A Bi dopant on an Y site in C-type Y₂O₃ (charge -1, spin 1/2, on the Y site with 6 O at a mean 2.28 Å, about C3 symmetry, nucleus: Y with 6 O at 2.19 to 2.38 Å, 3.56 Å from the atom with the most spin, mean of 3 alike) was studied in r2SCAN on HSE06 geometries (remark: this charge is never the stable one; the isotropic part lacks core polarization), where its A_iso(⁸⁹Y) equals 0.51 MHz and its axial component b of the ⁸⁹Y hyperfine tensor (where A∥ = a + 2b) equals -0.34 MHz.